Calculated properties

V2Sr3O8 [R-3m] by r2SCAN meta-GGA => bulk modulus 91 GPa
IrOs2LuB2 [Cmmm], NM calculation by r2SCAN meta-GGA => bulk modulus 276 GPa
Ga3Cu4Hf [P4/mmm] by r2SCAN meta-GGA => bulk modulus 130 GPa
ZnCuNi2 [P4/mmm] by r2SCAN meta-GGA => bulk modulus 184 GPa
CoVB5 [P-3m1] by r2SCAN meta-GGA => bulk modulus 271 GPa
PbGe2O6 [C2/m] by r2SCAN meta-GGA => bulk modulus 170 GPa
Zn4Pt4La3 [Immm] by GGA-PBE => bulk modulus 93 GPa
CuCsBrCl2 [I4/mcm] by r2SCAN+rVV10 => bulk modulus 23 GPa
high-temperature clinoenstatite (MgSiO3) [C2/c] by GGA-PBE => bulk modulus 91 GPa [experiment: bulk modulus = 104 GPa (clinoenstatite HP-C2/c, high-pressure phase)]
Be2SrN2 [I4/mcm] by r2SCAN+rVV10 => bulk modulus 115 GPa
Sn4Ru9Ti6 [I-4] by r2SCAN meta-GGA => bulk modulus 204 GPa
AlZnPt2 [I4/mmm] by r2SCAN meta-GGA => bulk modulus 205 GPa
half-Heusler IrHfSb by r2SCAN meta-GGA => bulk modulus 169 GPa
ZnAlO5P [C2/m] by r2SCAN meta-GGA => bulk modulus 94 GPa
AuNaH2 [R-3m] by r2SCAN meta-GGA => bulk modulus 23 GPa
Nb3Co2Ni4Ga3 [P-3m1] by GGA-PBE => bulk modulus 184 GPa
KSbO3 [R-3] by r2SCAN+rVV10 => bulk modulus 82 GPa
NiYP [P63/mmc] by r2SCAN meta-GGA => bulk modulus 132 GPa
NbScB4 [P6/mmm] by r2SCAN meta-GGA => bulk modulus 244 GPa
Ni2YbSm4B6 [R-3m] by r2SCAN meta-GGA => bulk modulus 87 GPa
AlEuCa2O5 [P4mm] by r2SCAN meta-GGA => bulk modulus 150 GPa
GaNb7Ti2 [P4/mmm] by GGA-PBE => bulk modulus 150 GPa
SnPt2Gd [P63/mmc] by GGA-PBE => bulk modulus 123 GPa
CuMgLa [P-62m] by r2SCAN meta-GGA => bulk modulus 50 GPa
RbCuMoS4 [I-4] by r2SCAN+rVV10 => bulk modulus 24 GPa
Ni2CaSi [P63/mmc] by r2SCAN meta-GGA => bulk modulus 89 GPa
Pt2CuZn [I4/mmm] by r2SCAN+rVV10 => bulk modulus 215 GPa
BaV3S6Cl2 [P321] by r2SCAN+rVV10 => bulk modulus 29 GPa
Lu8B18O27Cl24 [P3] by r2SCAN+rVV10 => bulk modulus 26 GPa
NiMgO3 [R-3], NM calculation by r2SCAN meta-GGA => bulk modulus 187 GPa
Cs2CuCoC6N6 [Fm-3m] by r2SCAN+rVV10 => bulk modulus 50 GPa
CrErB4 [Cmmm] by GGA-PBE => bulk modulus 214 GPa